First-principles data

[HSE03] RhCoCu2Al6(11-20) slab [P3m1, #156], 4.1 Å thick film (remark: doubtful): D(E) averaged from about 0.2 eV below to about 0.2 eV above E_F = 0.415 states/eV per atom